First-principles data

CO2 (102) surface (space group P42/mnm, no. 136)
functional: r2SCAN meta-GGA
surface energy per unit area: 0.06 J m-2